DFT results

| compound | case | theory | remark | core-level C 1s binding-energy shift (relative to C bonded to N and 2 C in gaseous benzotriazole, 1.38, 1.40 and 1.41 Å from its heavy neighbours, after adding the adsorbate-free surface's work function) [eV] |
|---|---|---|---|---|
| bare TiN(100) surface | C atom (bonded to N and 2 C; 3.3 Å above the adsorbate-free surface's top heavy atom) of intact adsorbed benzotriazole, 0.86 nm⁻² coverage | PBEsol ΔSCF on r2SCAN+rVV10 geometries | not checked against measurements | -2.29 |